Computed values

Calculations on a Mg–Mg defect pair (Mg_Si–Mg_Si) in 4H-SiC (4H polytype, charge -1, spin 3/2, on the hexagonal site of Si and the quasi-cubic site of Si, about C1 symmetry, nucleus: C with 3 Si at 1.85 to 1.87 Å and 1 Mg at 2.17 Å, 3.52 Å from the atom with the most spin) with HSE06 hybrid DFT yield an isotropic ¹³C hyperfine coupling constant of 15.5 MHz, a ¹³C anisotropic hyperfine parameter b (A∥ = a + 2b) of 17.4 MHz, a net spin within the atom's Voronoi cell of 0.551 electrons, a Ns↑ − Ns↓ in the atom's PAW sphere of 0.017 electrons and a Np↑ − Np↓ in the atom's PAW sphere of 0.294 electrons. Calculations on a Si–vacancy defect pair (Si_C–V_C) in diamond (C) (charge +1, spin 1/2, about C2h symmetry, nucleus: C with 4 C at 1.53 to 1.54 Å, 2.46 Å from the atom with the most spin, mean of 4 alike) with PBEsol on HSE06 geometries yield an isotropic ¹³C hyperfine coupling constant of 5.48 MHz, a ¹³C anisotropic hyperfine parameter b (A∥ = a + 2b) of 2.54 MHz and a net spin within the atom's Voronoi cell of 0.017 electrons.